PET-OMAD-S (machine-learned potential) predicts that Al2SbAs [Cmmm] (1 + 1 superlattice) has a Hill-averaged shear modulus G_H of 19.74 GPa, a Hill-averaged Young's modulus of 52.70 GPa, a highest phonon frequency at q = 0 for the cell used in the calculation of 355.6 cm^-1, an isotropic Poisson ratio (VRH) of 0.335, an empirical-model Hv of 2.981 GPa and a longitudinal sound speed in the polycrystalline material of 4.556 km/s. MACE-MPA-0 (machine-learned potential) gives CoInSn [P4/nbm] (2 + 2 superlattice) a Hill-averaged shear modulus G_H of 45.08 GPa, a Hill-averaged Young's modulus of 115.1 GPa, an isotropic Poisson ratio (VRH) of 0.277, a longitudinal sound speed in the polycrystalline material of 4.101 km/s, a transverse acoustic velocity v_T in polycrystalline form of 2.278 km/s and a Debye characteristic temperature from elastic data of 284.9 K. PET-OMAD-S (machine-learned potential) gives In2GaAlSb2As2 [Cm] (2 + 2 superlattice) a Hill-averaged shear modulus G_H of 25.03 GPa, a Hill-averaged Young's modulus of 64.49 GPa, a highest phonon frequency at q = 0 for the cell used in the calculation of 330.1 cm^-1, an isotropic Poisson ratio (VRH) of 0.288, an empirical-model Hv of 3.780 GPa and a longitudinal sound speed in the polycrystalline material of 3.997 km/s. PET-OMAD-S (machine-learned potential) predicts that Hg2BiSbAs2 [Pm] (1 + 1 superlattice) has a Hill-averaged shear modulus G_H of 10.53 GPa, a Hill-averaged Young's modulus of 27.60 GPa, an isotropic Poisson ratio (VRH) of 0.310, a longitudinal sound speed in the polycrystalline material of 2.046 km/s, a transverse acoustic velocity v_T in polycrystalline form of 1.073 km/s and a Debye characteristic temperature from elastic data of 119.6 K. SevenNet-0 (machine-learned potential) gives VCrW6 [Pmmm] (1 + 1 superlattice) a Hill-averaged shear modulus G_H of 38.32 GPa, a Hill-averaged Young's modulus of 110.1 GPa, an isotropic Poisson ratio (VRH) of 0.437, a longitudinal sound speed in the polycrystalline material of 4.590 km/s, a transverse acoustic velocity v_T in polycrystalline form of 1.536 km/s and a Debye characteristic temperature from elastic data of 209.1 K. PET-OMat-S (machine-learned potential) gives MnFeCo2Si2 [P21/c] (2 + 2 superlattice) a Hill-averaged shear modulus G_H of 85.25 GPa, a Hill-averaged Young's modulus of 219.1 GPa, an isotropic Poisson ratio (VRH) of 0.285, a longitudinal sound speed in the polycrystalline material of 6.451 km/s, a transverse acoustic velocity v_T in polycrystalline form of 3.539 km/s and a Debye characteristic temperature from elastic data of 519.2 K. PET-OMat-S (machine-learned potential) gives La2NiPtCu4 [Pm] (1 + 1 superlattice) a Hill-averaged shear modulus G_H of 27.32 GPa, a Hill-averaged Young's modulus of 73.75 GPa, an isotropic Poisson ratio (VRH) of 0.350, a longitudinal sound speed in the polycrystalline material of 3.711 km/s, a transverse acoustic velocity v_T in polycrystalline form of 1.784 km/s and a Debye characteristic temperature from elastic data of 223.8 K. SevenNet-l3i5 (machine-learned potential) predicts that ZrSnS2Te2 [Cc] (remark: doubtful: it relaxed to a cell whose proportions differ from the given one's by over 8%) has a Hill-averaged shear modulus G_H of 5.94 GPa, a Hill-averaged Young's modulus of 15.01 GPa, a highest phonon frequency at q = 0 for the cell used in the calculation of 296.3 cm^-1, an isotropic Poisson ratio (VRH) of 0.264, a longitudinal sound speed in the polycrystalline material of 2.011 km/s and a transverse acoustic velocity v_T in polycrystalline form of 1.139 km/s. MACE-MPA-0 (machine-learned potential) predicts that Fe3Co2Ir2Cu [P4mm] (1 + 1 superlattice) has a Hill-averaged shear modulus G_H of 74.47 GPa, a Hill-averaged Young's modulus of 198.8 GPa, a highest phonon frequency at q = 0 for the cell used in the calculation of 253.4 cm^-1, an isotropic Poisson ratio (VRH) of 0.335, a longitudinal sound speed in the polycrystalline material of 4.979 km/s and a transverse acoustic velocity v_T in polycrystalline form of 2.481 km/s. LDA predicts that NbIrSi [F-43m] has a Hill-averaged shear modulus G_H of 90.57 GPa, a Hill-averaged Young's modulus of 239.7 GPa, an elastic stiffness c11 of 317.5 GPa, an elastic stiffness c12 of 181.0 GPa, an elastic stiffness c44 of 109.5 GPa and a highest phonon frequency at q = 0 for the cell used in the calculation of 291.4 cm^-1. MACE-MPA-0 (machine-learned potential) predicts that KRbGd2Se2S2 [P2/m] (1 + 1 superlattice) has a Hill-averaged shear modulus G_H of 22.45 GPa, a Hill-averaged Young's modulus of 55.32 GPa, a highest phonon frequency at q = 0 for the cell used in the calculation of 224.5 cm^-1, an isotropic Poisson ratio (VRH) of 0.232, a longitudinal sound speed in the polycrystalline material of 3.731 km/s and a transverse acoustic velocity v_T in polycrystalline form of 2.203 km/s. PET-OMAD-S (machine-learned potential) gives In2NbVO8 [C2/m] (2 + 2 superlattice) a Hill-averaged shear modulus G_H of 37.14 GPa, a Hill-averaged Young's modulus of 95.28 GPa, an isotropic Poisson ratio (VRH) of 0.282, a longitudinal sound speed in the polycrystalline material of 5.001 km/s, a transverse acoustic velocity v_T in polycrystalline form of 2.753 km/s and a Debye characteristic temperature from elastic data of 377.6 K. PET-OMAD-S (machine-learned potential) predicts that Y2C3N6 [C2/m] has a Hill-averaged shear modulus G_H of 44.73 GPa, a Hill-averaged Young's modulus of 117.5 GPa, an isotropic Poisson ratio (VRH) of 0.313, a longitudinal sound speed in the polycrystalline material of 6.763 km/s, a transverse acoustic velocity v_T in polycrystalline form of 3.526 km/s and a Debye characteristic temperature from elastic data of 506.1 K. MACE-MPA-0 (machine-learned potential) predicts that GdTi2Ir2 [I4/mmm] has a Hill-averaged shear modulus G_H of 35.35 GPa, a Hill-averaged Young's modulus of 97.55 GPa, an elastic stiffness c11 of 176.5 GPa, an elastic stiffness c12 of 110.3 GPa, an elastic stiffness c13 of 115.0 GPa and an elastic stiffness c33 of 183.3 GPa. MACE-MPA-0 (machine-learned potential) gives VFe2NiPt [P2/c] (2 + 2 superlattice) a Hill-averaged shear modulus G_H of 76.31 GPa, a Hill-averaged Young's modulus of 201.0 GPa, an isotropic Poisson ratio (VRH) of 0.317, a longitudinal sound speed in the polycrystalline material of 5.104 km/s, a transverse acoustic velocity v_T in polycrystalline form of 2.641 km/s and a Debye characteristic temperature from elastic data of 377.9 K. PET-MAD-S 1.6 (machine-learned potential) gives NbMoWAl [P4/mmm] (1 + 1 superlattice) a Hill-averaged shear modulus G_H of 78.59 GPa, a Hill-averaged Young's modulus of 208.0 GPa, an elastic stiffness c11 of 332.7 GPa, an elastic stiffness c12 of 117.9 GPa, an elastic stiffness c13 of 145.0 GPa and an elastic stiffness c33 of 284.4 GPa. PET-MAD-S 1.6 (machine-learned potential) gives zinc-blende cadmium selenide a Hill-averaged shear modulus G_H of 15.18 GPa, a Hill-averaged Young's modulus of 41.19 GPa, an elastic stiffness c11 of 59.82 GPa, an elastic stiffness c12 of 42.12 GPa, an elastic stiffness c44 of 21.78 GPa and an isotropic Poisson ratio (VRH) of 0.357. Experiment gives CdSe (F-43m) a Young's modulus of 53 GPa (film, on GaSb (211)B substrate, nanoindentation). Experiment gives CdSe (P63mc) a shear modulus of 15.3 GPa and a Poisson's ratio of 0.37. WC predicts that AgInSeS [R3m] (1 + 1 superlattice) has a Hill-averaged shear modulus G_H of 25.29 GPa, a Hill-averaged Young's modulus of 68.51 GPa, a highest phonon frequency at q = 0 for the cell used in the calculation of 224.8 cm^-1, an isotropic Poisson ratio (VRH) of 0.354, a longitudinal sound speed in the polycrystalline material of 4.105 km/s and a transverse acoustic velocity v_T in polycrystalline form of 1.949 km/s. PET-OMAD-S (machine-learned potential) predicts that Sr3Pb3N2Bi2 [P-3m1] (2 + 2 superlattice) has a Hill-averaged shear modulus G_H of 15.79 GPa, a Hill-averaged Young's modulus of 41.39 GPa and an isotropic Poisson ratio (VRH) of 0.311. PET-MAD-S 1.6 (machine-learned potential) gives Sr2Ag2PBi [P3m1] a Hill-averaged shear modulus G_H of 27.61 GPa, a Hill-averaged Young's modulus of 68.76 GPa, an elastic stiffness c11 of 103.7 GPa, an elastic stiffness c12 of 46.30 GPa, an elastic stiffness c13 of 18.83 GPa and an elastic stiffness c33 of 57.80 GPa. SevenNet-0 (machine-learned potential) gives Ta3Ti3WIr5 [Cmmm] (2 + 2 superlattice) (remark: doubtful: it relaxed to a cell whose proportions differ from the given one's by over 8%) a Hill-averaged shear modulus G_H of 35.00 GPa, a Hill-averaged Young's modulus of 99.98 GPa, an isotropic Poisson ratio (VRH) of 0.428, a longitudinal sound speed in the polycrystalline material of 4.179 km/s, a transverse acoustic velocity v_T in polycrystalline form of 1.480 km/s and a Debye characteristic temperature from elastic data of 199.3 K. PET-OMat-S+D3(BJ) (machine-learned potential) gives Tl2Al2P2SbAs [Pm] (2 + 2 superlattice) a Hill-averaged shear modulus G_H of 26.56 GPa, a Hill-averaged Young's modulus of 68.90 GPa, an isotropic Poisson ratio (VRH) of 0.297, a longitudinal sound speed in the polycrystalline material of 4.034 km/s, a transverse acoustic velocity v_T in polycrystalline form of 2.168 km/s and a Debye characteristic temperature from elastic data of 241.7 K. SevenNet-l3i5 (machine-learned potential) predicts that Co2Al2Ge [P-3m1] has a Hill-averaged shear modulus G_H of 64.78 GPa, a Hill-averaged Young's modulus of 169.8 GPa, an elastic stiffness c11 of 232.2 GPa, an elastic stiffness c12 of 120.3 GPa, an elastic stiffness c13 of 95.83 GPa and an elastic stiffness c33 of 256.5 GPa. r2SCAN gives InGaP2 [P3m1] (3 + 3 superlattice) a Hill-averaged shear modulus G_H of 41.95 GPa, a Hill-averaged Young's modulus of 106.2 GPa, an isotropic Poisson ratio (VRH) of 0.265, an empirical-model Hv of 6.335 GPa, a longitudinal sound speed in the polycrystalline material of 5.425 km/s and a transverse acoustic velocity v_T in polycrystalline form of 3.067 km/s. LDA gives Cs2Al2BiAsH2 [P3m1] (1 + 1 superlattice) a Hill-averaged shear modulus G_H of 19.60 GPa, a Hill-averaged Young's modulus of 49.16 GPa, an elastic stiffness c11 of 74.32 GPa, an elastic stiffness c12 of 22.98 GPa, an elastic stiffness c13 of 18.65 GPa and an elastic stiffness c33 of 42.56 GPa. PET-OMat-S (machine-learned potential) gives TaWAs2 [P2_1/c] (2 + 2 superlattice) a Hill-averaged shear modulus G_H of 75.36 GPa, a Hill-averaged Young's modulus of 196.4 GPa, an isotropic Poisson ratio (VRH) of 0.303, a longitudinal sound speed in the polycrystalline material of 4.647 km/s, a transverse acoustic velocity v_T in polycrystalline form of 2.470 km/s and a Debye characteristic temperature from elastic data of 317.7 K. PET-OMat-S (machine-learned potential) gives IrSnSe [P21/c] a Hill-averaged shear modulus G_H of 68.43 GPa, a Hill-averaged Young's modulus of 171.2 GPa, an isotropic Poisson ratio (VRH) of 0.251, a longitudinal sound speed in the polycrystalline material of 4.460 km/s, a transverse acoustic velocity v_T in polycrystalline form of 2.572 km/s and a Debye characteristic temperature from elastic data of 308.8 K. PET-OMat-S (machine-learned potential) predicts that MnRuAs2P2 [P2/m] (1 + 1 superlattice) has a Hill-averaged shear modulus G_H of 97.37 GPa, a Hill-averaged Young's modulus of 244.3 GPa, a highest phonon frequency at q = 0 for the cell used in the calculation of 409.4 cm^-1, an isotropic Poisson ratio (VRH) of 0.255, a longitudinal sound speed in the polycrystalline material of 6.647 km/s and a transverse acoustic velocity v_T in polycrystalline form of 3.813 km/s. r2SCAN predicts that YScN2 [P4/mmm] (3 + 3 superlattice) has a Hill-averaged shear modulus G_H of 140.7 GPa, a Hill-averaged Young's modulus of 336.0 GPa, an isotropic Poisson ratio (VRH) of 0.194, a longitudinal sound speed in the polycrystalline material of 8.523 km/s, a transverse acoustic velocity v_T in polycrystalline form of 5.252 km/s and a Debye characteristic temperature from elastic data of 730.4 K. MACE-MPA-0 (machine-learned potential) predicts that Co2Cu3Pd3 [Pmmn] (2 + 2 superlattice) has a Hill-averaged shear modulus G_H of 57.97 GPa, a Hill-averaged Young's modulus of 154.4 GPa, an isotropic Poisson ratio (VRH) of 0.332, a longitudinal sound speed in the polycrystalline material of 4.835 km/s, a transverse acoustic velocity v_T in polycrystalline form of 2.425 km/s and a Debye characteristic temperature from elastic data of 342.5 K. PET-OMat-S (machine-learned potential) predicts that Cr2TiTe2Se2 [P2_1/m] (2 + 2 superlattice) has a Hill-averaged shear modulus G_H of 29.96 GPa, a Hill-averaged Young's modulus of 74.33 GPa, an isotropic Poisson ratio (VRH) of 0.240, a longitudinal sound speed in the polycrystalline material of 3.830 km/s, a transverse acoustic velocity v_T in polycrystalline form of 2.239 km/s and a Debye characteristic temperature from elastic data of 262.1 K. PBEsol predicts that SnGeO4 [Cmmm] (1 + 1 superlattice) has a Hill-averaged shear modulus G_H of 105.1 GPa, a Hill-averaged Young's modulus of 270.3 GPa, an isotropic Poisson ratio (VRH) of 0.286, a longitudinal sound speed in the polycrystalline material of 7.318 km/s, a transverse acoustic velocity v_T in polycrystalline form of 4.008 km/s and a Debye characteristic temperature from elastic data of 601.9 K.